[MACE-MPA-0 (machine-learned potential)] Au2Cu3 [P4/m], Ni substituting for Au, 1 in 12: substitution energy = 0.30 eV
[DFT (PBEsol)] Cu4 Ge2 Zr3 [P31m, no. 157], platinum-for-copper substitution (9-fold site), 1 out of 12: substitution energy = -1.04 eV
[hybrid DFT (HSE06)] wurtsalt ZnZrN2 [P3m1, no. 156], phosphorus-for-nitrogen substitution (6-fold site), 1 out of 18: substitution energy = 1.20 eV
[PET-OMat-S (machine-learned potential)] Ge1 Ni1 Pd1 [P4/nmm, no. 129], lead-for-palladium substitution, 1 out of 8: substitution energy = 2.95 eV
[hybrid DFT (HSE06)] Pd2 Ru1 Ta1 [P4/mmm, no. 123], manganese-for-ruthenium substitution, 1 out of 8 (remark: doubtful: it includes the strain energy of another functional's geometry): substitution energy = -0.09 eV
[hybrid DFT (HSE06)] Ti3Nb2C2N3 [I4/mmm], O substituting for N (next to 2 Nb and 4 Ti), 1 in 15 (remark: doubtful: it includes the strain energy of another functional's geometry): substitution energy = -1.82 eV
[DFT-LDA] F2 K2 O5 P2 [C2/c, no. 15], cesium-for-potassium substitution, 1 out of 8 (remark: doubtful: it includes the strain energy of another functional's geometry): substitution energy = 0.32 eV
[DFT (PBEsol)] Ti2C (dititanium carbide) [I41/amd, no. 141], sodium-for-titanium substitution, 1 out of 16: substitution energy = 4.20 eV
[hybrid DFT (HSE06)] chalcopyrite CuBS2, antimony-for-boron substitution, 1 out of 8 (remark: doubtful: it includes the strain energy of another functional's geometry): substitution energy = 3.48 eV
[hybrid DFT (HSE06)] Sr2CuO3 (distrontium cuprate) [Immm, no. 71], sodium-for-strontium substitution, 1 out of 10: substitution energy = 2.86 eV
[hybrid DFT (HSE06)] Al1 N3 Sc2 [Pmmn, no. 59], indium-for-scandium substitution (site 2 of 2), 1 out of 16 (remark: doubtful: it includes the strain energy of another functional's geometry): substitution energy = 5.08 eV
[DFT (r2SCAN)] Pb3O4 (red lead) [Pbam, no. 55], arsenic-for-lead substitution (site 1 of 2), 1 out of 12: substitution energy = -0.23 eV
[r2SCAN+SOC] Hf2 Nb1 S8 Zr1 [P-3m1, no. 164], selenium-for-sulfur substitution (site 1 of 4), 1 out of 24 (remark: doubtful: it includes the strain energy of another functional's geometry): substitution energy = 0.46 eV
[DFT (PBEsol)] B1 Ga1 In2 P4 [Pm, no. 6], arsenic-for-phosphorus substitution (site 4 of 4), 1 out of 16: substitution energy = -0.16 eV
[MACE-MPA-0 (machine-learned potential)] LiAlSi2O6 [C222], Ge substituting for Al, 1 in 4: substitution energy = 5.19 eV
[DFT (PBEsol)] LaAlGe (lanthanum aluminum germanide) [P63/mmc, no. 194], zirconium-for-lanthanum substitution (site 1 of 2), 1 out of 12: substitution energy = 1.41 eV